AlBa$_{2}$Sb (space group #38), neutral barium monovacancy (next to 4 Al, 8 Ba and 3 Sb), supercell of 32 atoms
functional: GGA-PBE
average outward displacement of the defect's nearest neighbors: -0.008 Å
maximum change in position of a host atom: 0.189 Å